Simulation summary

Compound  Symmetry  Case  measured  Functional  Remark  Result
monoclinic Mo1 O6 W1  No. 6  -  -  rVV10  -  calculated smallest valence-to-conduction band gap at the same k-point 2.382 eV
Sb2S3  R-3m  sheet, 2 layers  -  HSEsol  -  electron affinity χ 5.12 eV
S2 Ta1  -  niobium-on-tantalum substitution (Nb_Ta) in a sheet, in-plane biaxial strain ε = +4%, substitution fraction 1/12  -  HSE06  doubtful: this k-mesh is coarse for a metal  electron work function 6.11 eV
orthorhombic As1 P1 Ru2(010) surface  No. 26  d_slab = 6.5 Å  -  PBEsol  doubtful: it includes the strain energy of another functional's geometry  surface energy per unit area 2.31 J/m^2
wurtzite-stannite Cu2CdGeS4  -  -  band gap = 2.0 eV (wurtz-stannite, 300 K, average or recommended value)  HSEsol  -  calculated largest energy gap near the Fermi level 1.652 eV; calculated energy gap between occupied and unoccupied states 1.652 eV
tetragonal Ge2 Pd2 Sr1(100) surface  No. 139  d_slab = 6.5 Å  -  WC  doubtful: it includes the strain energy of another functional's geometry  surface energy per unit area 1.12 J/m^2
ZrPtS4  Imma  -  -  PET-MAD-S 1.6 (machine-learned potential)  -  bulk elastic modulus 43 GPa
GeSiO4  P21/c  (010) surface, 10.9 Å film  -  HSE06@PBE  -  calculated Eg 4.58 eV
rhombohedral As1 Cd2 I1(11-20) surface  No. 160  d_slab = 4.5 Å  -  PET-OMat-S (machine-learned potential)  -  surface energy per unit area 0.11 J/m^2
trigonal C2 Si1 W1  No. 156  -  -  PET-MAD-S 1.6 (machine-learned potential)  -  enthalpy of formation 0.16 eV per atom
monoclinic Bi2 Ni3 Sn2(001) surface  No. 12  d_slab = 5.2 Å  -  PBEsol  -  calculated Eg 0.00 eV
orthorhombic Hf1 O4 Ti1  No. 31  -  -  PBE  -  average volume per atom 11.7 Å^3/atom
triclinic Al1 Cu2 In1 O4  No. 2  mercury-on-aluminum substitution (Hg_Al), 1 out of 4  -  PBE  doubtful  energy of substitution 6.65 eV
trigonal S1 Se1 W1  No. 156  neutral tungsten vacancy defect (Vac_W) (site 1 of 4), supercell size: 36 atoms, reference: pure elements  -  PBE+D3(BJ)  -  formation enthalpy 5.33 eV
tetragonal Al2 Co1 Cu1(110) surface  No. 123  d_slab = 6.1 Å  -  PBEsol  -  net spin moment 0.05 μ_B/atom
rhombohedral Al2 S3(0001) surface  No. 167  d_slab = 5.4 Å  -  WC  -  IP 6.17 eV